Calculated properties

Compound & Space group & System & Method & Remark & Result \\
\hline
MnZn5O6 & P3m1 & +1.5% uniaxial strain along [11-20] & PET-OMat-S (machine-learned potential) & - & strain energy E$_{s}$ 1.026 meV per atom; uniaxial stress (tension positive) 1.720 GPa \\
B1 TaC & - & -2.4% biaxial strain in the (001) plane & r2SCAN & doubtful & strain energy E$_{s}$ 34.27 meV per atom \\
tetragonal SiS2 & I-42d & -1.5% uniaxial strain along [100] & SevenNet-l3i5 (machine-learned potential) & - & strain energy E$_{s}$ 0.570 meV per atom; uniaxial stress (tension positive) -0.523 GPa \\
AgHgAsS$_{3}$ & Cc, no. 9 & -1.5% biaxial strain in the (001) plane & PET-MAD-S 1.6 (machine-learned potential) & - & strain energy E$_{s}$ 1.999 meV per atom; half-trace of the in-plane stress tensor (compression negative) -0.970 GPa \\
tantalum tungsten sulfide (TaWS$_{4}$) & - & nanosheet, +2.25% uniaxial strain in its plane, at right angles to a shortest lattice vector & PET-OMAD-S (machine-learned potential) & - & strain energy E$_{s}$ 4.753 meV per atom; σ$_{2D}$ (uniaxial, tensile positive) 2.244 N/m \\
hcp Rh & - & +1% uniaxial strain along [0001], other dimensions held & GFN1-xTB (tight binding) & - & strain energy E$_{s}$ 1.339 meV per atom; uniaxial stress (tension positive) 2.388 GPa \\
alpha-Si$_{3}$N$_{4}$ & - & +1.6% uniaxial strain along [0001], other dimensions held & PET-OMAD-S+D3(BJ) (machine-learned potential) & - & strain energy E$_{s}$ 3.512 meV per atom; uniaxial stress (tension positive) 6.719 GPa \\
gallium indium nitride (Ga$_{2}$InN$_{3}$) & P$\bar{3}$m1, no. 164 & -2% uniaxial strain along [11-20] & PBE & - & strain energy E$_{s}$ 3.714 meV per atom; uniaxial stress (tension positive) -5.471 GPa \\
GeSi$_{2}$O$_{6}$ & C222, no. 21 & -1.6% biaxial strain in the (001) plane & r2SCAN & - & strain energy E$_{s}$ 2.894 meV per atom; half-trace of the in-plane stress tensor (compression negative) -1.993 GPa \\
Hg$_{3}$STe$_{2}$ & P3m1, no. 156 & +1.5% uniaxial strain along [0001] & Stillinger-Weber (force field) & - & strain energy E$_{s}$ 1.136 meV per atom; uniaxial stress (tension positive) 0.798 GPa \\
lutetium lanthanum iridium boride (LuLaIr$_{6}$B$_{4}$) & P6/mmm, no. 191 & -1.5% uniaxial strain along [0001] & PET-OMat-S (machine-learned potential) & - & strain energy E$_{s}$ 1.355 meV per atom; uniaxial stress (tension positive) -2.233 GPa \\
K-Mg-Bi compound KMgBi & P4/nmm, no. 129 & +2.25% shear strain between [100] and [001] & PBE+D3 & - & strain energy E$_{s}$ 0.475 meV per atom; shear stress 0.201 GPa \\
SiSn & P3m1, no. 156 & -2% biaxial strain in the (11-20) plane & MACE-MPA-0 (machine-learned potential) & - & strain energy E$_{s}$ 6.501 meV per atom; half-trace of the in-plane stress tensor (compression negative) -1.917 GPa \\
IrNi$_{7}$Ge$_{2}$Si$_{6}$ & Pm, no. 6 & +3% biaxial strain in the (001) plane, other dimensions held & MACE-MPA-0 (machine-learned potential) & - & strain energy E$_{s}$ 23.80 meV per atom; half-trace of the in-plane stress tensor (compression negative) 9.189 GPa \\
Cd$_{2}$GeSiO$_{6}$ & R3, no. 146 & +0.8% uniaxial strain along [0001] & PET-OMat-S (machine-learned potential) & - & strain energy E$_{s}$ 0.399 meV per atom; uniaxial stress (tension positive) 1.447 GPa \\
Cs$_{3}$BrI$_{2}$ & P4/mmm, no. 123 & +1.5% biaxial strain in the (001) plane, other dimensions held & MACE-MPA-0 (machine-learned potential) & - & strain energy E$_{s}$ 1.668 meV per atom; half-trace of the in-plane stress tensor (compression negative) 0.361 GPa \\